With LAK, we obtain for Pb5CdSe6 (space group C2/m) (remark: doubtful) a CBM effective mass of 0.22 m_e.
With DFT-PBEsol, we obtain for Cu4In3AlO8 (space group C2/m) a CBM effective mass of 0.51 m_e.